First-principles data

With PBEsol, we obtain for La₄AsTe₃ [Cmmm] a Debye temperature from elastic constants of 227.0 K.
Calculations on orthorhombic CdP₂ with PBEsol yield a Debye temperature from elastic constants of 309.7 K.
Calculations on MgCd₂STe₂ [P3m1] with N12 yield a Debye temperature from elastic constants of 192.1 K.
Calculations on VRuIrGa [F-43m] with PBEsol yield a Debye temperature from elastic constants of 341.5 K.
With EAM (force field), we obtain for Pt2Cu5Ag [I4/mmm] a Debye temperature from elastic constants of 252.0 K.
With PBEsol, we obtain for K3LuBrCl5 [P1] a Debye temperature from elastic constants of 156.6 K.
With PBEsol, we obtain for CsLaSSe [R3m] a Debye temperature from elastic constants of 212.5 K.
Calculations on PdGaAl [F-43m] with PBEsol yield a Debye temperature from elastic constants of 262.8 K.
Calculations on SrCu2SiSe2Te2 [C2] with PBEsol yield a Debye temperature from elastic constants of 204.1 K.
Calculations on Rb₂SCl₄IBr [I4mm] with PBEsol yield a Debye temperature from elastic constants of 144.8 K.
With PBEsol, we obtain for LaYAgCu [P4mm] a Debye temperature from elastic constants of 205.6 K.
Calculations on Be₂CdZnSe₄ [P3m1] with GAM yield a Debye temperature from elastic constants of 277.7 K.